Simulation summary

Hf5Ta2TlPbB10 (P3m1) by r²SCAN => density 12.33 g/cm³, energy above competing phases 92 meV/atom, cohesive energy 6.82 eV/atom, states at Fermi level 0.21 per eV per atom
In17RuMo2SbO36 (P1) by r²SCAN => volume 12.2 Å³/atom
Li7Ag5Sc4Sn4O20 (C2/m), Pd dopant on an Ag site by r2SCAN+rVV10, against HSE06's band edges => defect's donor level, below the conduction-band bottom 2.39 eV, defect's acceptor level, above the valence-band top 1.81 eV, defect's deepest level, from the nearer band edge 1.53 eV, peak energy of the acceptor's emission 1.36 eV, defect's classical barrier to capture 1.05 eV
TlCuZn6Be6S14 (R3) by r²SCAN => density 3.91 g/cm³, energy above competing phases 71 meV/atom, cohesive energy 3.74 eV/atom
Rb2CoSi3O9 (P-1) by r2SCAN+U => volume 12.9 Å³/atom
Sr14Ti15SnO45 (P4), spin polarisation off by HSE06 => density 5.16 g/cm³
Ni14In7WTe14 (0001) (P6_3/m) by r²SCAN => adsorption energy of whole CH4 in r2SCAN -0.53 eV
CuGaAlO2(PO4) (Cc), (11-1) surface by r²SCAN => surface energy 0.80 J/m2